DFT results

[r²SCAN] PdPtIn2 (Fm-3m, #225), in the PdNiIn2 lattice: average nearest-neighbor distance = 2.771 Å, ⟨d⟩ from the Pt site to its 8 NNs = 2.771 Å
[GGA-PBEsol] FeCoB2 (Imm2, #44), in the FeRuB2 lattice: average nearest-neighbor distance = 1.924 Å, ⟨d⟩ from the Co site to its 6 NNs = 2.109 Å
[r²SCAN] Cu2GeS3 (Imm2), +2.4% uniaxial strain along [001], other dimensions held: average nearest-neighbor distance = 2.263 Å, minimum first-shell coordination distance d_min of Cu = 2.294 Å, distance from Cu to its farthest first-shell neighbor = 2.326 Å
[r²SCAN] Nb10SnPb (C2/m, #12), -2.25% [100] uniaxial strain, lateral dimensions fixed: average nearest-neighbor distance = 2.841 Å, minimum first-shell coordination distance d_min of Nb = 2.830 Å, distance from Nb to its farthest first-shell neighbor = 3.522 Å
[r²SCAN] TaZr2Mn (Immm, #71), in the TaNb2Mn lattice: average nearest-neighbor distance = 2.630 Å, ⟨d⟩ from the Zr site to its 14 NNs = 2.953 Å
[r²SCAN] TiAu2 (I4/mmm, #139), +2.4% [100] uniaxial strain, lateral dimensions fixed: average nearest-neighbor distance = 2.830 Å, minimum first-shell coordination distance d_min of Au = 2.828 Å, distance from Au to its farthest first-shell neighbor = 2.879 Å
[r²SCAN] Hf5ZrO6 (P-6), +1.5% shear strain between [1-100] and [0001]: average nearest-neighbor distance = 2.156 Å, minimum first-shell coordination distance d_min of Zr = 2.248 Å, distance from Zr to its farthest first-shell neighbor = 2.280 Å
[r²SCAN] Ga2SSe2 (I41md) (remark: doubtful: two programs disagree under PBEsol): average nearest-neighbor distance = 2.306 Å
[r²SCAN] NbOsBi (F-43m, #216), in the NbOsSb lattice: average nearest-neighbor distance = 2.685 Å, ⟨d⟩ from the Bi site to its 4 NNs = 2.685 Å
[r²SCAN] lutetium oxide bromide (LuOBr) (P4/nmm, #129), in the LaOBr lattice: average nearest-neighbor distance = 2.594 Å, ⟨d⟩ from the Lu site to its 4 NNs = 2.262 Å
[r²SCAN] TaV2Mo5 (I4/mmm), on the lattice of TaNb2Mo5: average nearest-neighbor distance = 2.752 Å, ⟨d⟩ from the V site to its 8 NNs = 2.750 Å
[r²SCAN] Rb4AuI2Cl (P2/m, #10), in the Cs4AuI2Cl lattice: average nearest-neighbor distance = 3.663 Å, ⟨d⟩ from the Rb site to its 6 NNs = 3.731 Å
[HSE] LuScB2O6 (R-3, #148), +1% [0001] uniaxial strain, lateral dimensions fixed: average nearest-neighbor distance = 1.539 Å, minimum first-shell coordination distance d_min of Sc = 2.128 Å, distance from Sc to its farthest first-shell neighbor = 2.128 Å
[HSE] ScAl4P5 (I-4, #82), in the ScAl4As5 lattice: average nearest-neighbor distance = 2.476 Å, ⟨d⟩ from the P site to its 4 NNs = 2.501 Å
[r²SCAN] 3C-carborundum (F-43m, #216), +0.75% shear, axes [110] and [001]: average nearest-neighbor distance = 1.882 Å, minimum first-shell coordination distance d_min of C = 1.882 Å, distance from C to its farthest first-shell neighbor = 1.891 Å
[GGA-PBEsol] RhPdAs (F-43m, #216), in the RhNiAs lattice: average nearest-neighbor distance = 2.401 Å, ⟨d⟩ from the Pd site to its 4 NNs = 2.401 Å
[r²SCAN] LaRu (Pm-3m), on the lattice of YRu: average nearest-neighbor distance = 2.938 Å, ⟨d⟩ from the La site to its 8 NNs = 2.938 Å
[r²SCAN] NbNiPt (C2/c), +4.5% biaxial strain in the (001) plane, other dimensions held: average nearest-neighbor distance = 2.758 Å, minimum first-shell coordination distance d_min of Pt = 2.765 Å, distance from Pt to its farthest first-shell neighbor = 2.893 Å
[r²SCAN] ScAgSe2 (C2/m), on the lattice of ScAgS2: average nearest-neighbor distance = 2.533 Å, ⟨d⟩ from the Se site to its 5 NNs = 2.675 Å
[r²SCAN] HfMoGe (Pnma, #62), +1% biaxial (010) strain at constant perpendicular cell length: average nearest-neighbor distance = 2.639 Å, minimum first-shell coordination distance d_min of Mo = 2.572 Å, distance from Mo to its farthest first-shell neighbor = 2.765 Å
[r²SCAN] Mg2HfZr7Zn2 (I4mm, #107), +3% [001] uniaxial strain, lateral dimensions fixed: average nearest-neighbor distance = 3.039 Å, minimum first-shell coordination distance d_min of Hf = 2.913 Å, distance from Hf to its farthest first-shell neighbor = 3.219 Å
[r²SCAN] Ba2AgAs (R-3m, #166), in the Ba2AgP lattice: average nearest-neighbor distance = 3.308 Å, ⟨d⟩ from the As site to its 6 NNs = 3.227 Å
[r²SCAN] orthorhombic barium silicide, -3% [010] uniaxial strain, lateral dimensions fixed: average nearest-neighbor distance = 2.711 Å, minimum first-shell coordination distance d_min of Ba = 3.371 Å, distance from Ba to its farthest first-shell neighbor = 3.908 Å
[r²SCAN] NbZr2TiN4 (Pmm2), on the lattice of HfZr2TiN4: average nearest-neighbor distance = 2.211 Å, ⟨d⟩ from the Nb site to its 6 NNs = 2.247 Å